First-principles data

ωB97M-V//r2SCAN+rVV10 run on amorphous TiO2 with 4.1 OH/nm², reaction O-H* + HfCl4 → O-HfCl3* + HCl at a full inhibitor layer of pyridine (bound by pyridine + H* → C5H6N*; 1.4 per nm²), 1.46 nm² supercell (remark: not checked against measurements; from a constrained structure, not a true saddle; includes a rearrangement of the surface; one patch of a glass that a learned potential made; the reference layer relaxed to a lower form) finished: saddle-point energy relative to the isolated reactants = -1.26 eV, ΔE‡ (from the adsorbed state) = 0.58 eV, ΔE_TS, inhibited minus uninhibited surface, each at its best site = 0.17 eV
GGA-PBEsol run on o-ZrO2 (Pca2₁, polar) with 4.69% of O sites vacant and uncompensated, Zr32O61 cell at its equilibrium lattice parameters (remark: not checked against measurements) finished: a lattice parameter = 5.254 Å, b = 5.053 Å, lattice parameter c = 5.038 Å